Computed values

formula & space group & case & functional & remark & result \\
\hline
hexagonal CeAgSn & P6$_3$mc & - & r2SCAN & - & volume dependence of the magnetic moment, ∂ln m/∂ln V -0.06; modulus of hydrostatic compression 64.3 GPa \\
Ca2BiIrO8 & Cmmm & - & r2SCAN & - & occupation n_2p per O atom 4.9; centroid of the occupied O 2p PDOS (E$_{VBM}$ = 0) -2.34 eV \\
orthorhombic Ca$_2$SiN$_2$ & Cmce & - & r2SCAN & - & cell volume per atom 15.1 A^3/atom \\
orthorhombic Pd$_4$SnSi & Pnma & 119Sn Mössbauer effect & r2SCAN & - & tin isomer shift referenced to SnO$_2$ or CaSnO$_3$ 1.68 mm/s; Mössbauer quadrupole splitting of tin -1.03 mm/s; main component V$_{zz}$ of the EFG tensor at Sn 11.7 ×10²¹ V/m²; η of the EFG at Sn 0.61 \\
rhombohedral LuBr$_3$ & R-3 & - & HSE06 & - & calculated direct gap E$_g$^dir 5.47 eV; calculated band gap including spin-orbit coupling 5.05 eV; calculated SOC-corrected minimum direct gap 5.39 eV \\
orthorhombic Ca$_2$NiRhGa & Imm2 & - & r2SCAN & - & cell volume per atom 19.7 A^3/atom \\
tetragonal Sc$_2$PtIn$_8$ & P4/mmm & - & r2SCAN & - & ε$_2$ at 0.5 eV excluding the intraband (Drude) term 65; ε$_2$ at 0.75 eV excluding the intraband (Drude) term 43; ε$_2$ at 1 eV excluding the intraband (Drude) term 41; ε$_2$ at 1.25 eV excluding the intraband (Drude) term 37; ε$_2$ at 1.5 eV excluding the intraband (Drude) term 33; ε$_2$ at 2 eV excluding the intraband (Drude) term 27 \\
CaLa2ThN4 & I4/mmm & - & r2SCAN & - & occupation n_5f per Th atom 0.6; centroid of the occupied Th 5f PDOS (E$_{VBM}$ = 0) -1.23 eV; occupation n_2p per N atom 4.1; centroid of the occupied N 2p PDOS (E$_{VBM}$ = 0) -1.47 eV \\
monoclinic Rb$_2$SmYTe$_4$ & P2/m & - & r²SCAN+rVV10 & 4f levels left out & energy above the convex hull 1 meV/atom; density ρ 5.11 g cm⁻³; formation energy with SOC -1.650 eV/atom \\
orthorhombic Cu$_2$MnGeTe$_2$S$_2$ & Fmm2 & - & HSE06 & - & calculated bandgap energy 0.98 eV \\
orthorhombic Y$_4$GaSiN & Cmcm & - & r2SCAN & - & ρλ figure of merit along the worst transport axis 147 ×10⁻¹⁶ Ω m² \\
monoclinic CaInTaO$_5$ & C2/c & - & r²SCAN shifted to the HSE06 gap & - & index of refraction at 589 nm approximately perpendicular to the bc-plane 1.92; n (E ∥ b, λ = 589 nm) 1.95; refractive index at 589 nm at 3° to the c axis 1.96 \\